Calculated properties

Q: What does r²SCAN, harmonic give for intermetallic CsBaBi (space group Pnma) (element: Ba)?
A: The root-mean-square displacement of Ba along one axis at 298 K by r2SCAN is 0.150 Å.